Within r²SCAN+rVV10, Tl2CuSbSe3 (P213) is found to have a shear modulus of 12.7 GPa and a Young's modulus of 33.9 GPa.
Within r²SCAN+rVV10, Ta8CoTe (P4/nmm) is found to have a density of 14.89 g/cm³, an energy above competing phases of 58 meV/atom, a cohesive energy of 7.50 eV/atom and a states at Fermi level of 0.74 per eV per atom.
Pd(AsF6)2 (No. 2) was studied in r²SCAN+rVV10, where its density equals 4.38 g/cm³, its energy above competing phases equals -52 meV/atom and its cohesive energy equals 3.55 eV/atom.
TaF3 (No. 2) was studied in r²SCAN+rVV10, where its density equals 6.65 g/cm³, its energy above competing phases equals 314 meV/atom and its cohesive energy equals 5.59 eV/atom.
Ba9Dy4Ga2O18 (Fmmm) was studied in HSE, where its energy of formation equals -2.8 eV/atom.
Na2Mn5Cl12 (No. 12) was studied in r²SCAN+U+rVV10 (remark: the magnetic order is undecided), where its largest atomic moment equals 4.49 μB, its magnetisation equals 0.00 T and its lead of parallel spins over the best other order equals -1.9 meV per magnetic atom.
Within HSE, Cs2Sn2Te3 (No. 199) is found to have a calculated band gap of 1.2 eV.
PtC2O2I2 (No. 64) was studied in r²SCAN+D4, where its density equals 4.31 g/cm³ and its energy above competing phases equals 199 meV/atom.
NaSn4(PO4)3 (No. 161) was studied in r²SCAN, where its net moment equals 0.0 μB/atom.
KZnAs (I41md) was studied in r²SCAN+rVV10, where its net moment equals 0.0 μB/atom.
Lu12Ni2Sn3 (I4/mmm) was studied in r²SCAN, where its energy of formation equals -0.4 eV/atom.
Within HSE, LiMg2GaSe4 (No. 82) is found to have a calculated least direct gap of 3.11 eV, a density of 3.69 g/cm³ and an energy above competing phases of 15 meV/atom.
LuMg2TaN4 (No. 13) was studied in DD-RSH-CAM with spin-orbit coupling, where its calculated excess of the least direct gap over the band gap by DD-RSH-CAM equals 0.00 eV.
KCu2F7 (No. 71) was studied in r²SCAN, where its energy of formation equals -2.0 eV/atom.
Tm3NiGe4 (No. 190) was studied in GGA-PBE, where its energy of formation equals -0.7 eV/atom.
Within HSE, Cs3TaO4 (I-42m) is found to have a calculated band gap of 4.8 eV.